- tetragonal CaPtSiGe2 (I4mm), -1.2% (110) biaxial strain: HISS (remark: without LO-TO splitting) highest phonon wavenumber at q = 0 (without LO–TO splitting) 386 1/cm